First-principles data

* La8Zn7C8Sb (Cm): DFT (PBEsol) enthalpy of formation -0.29 eV per atom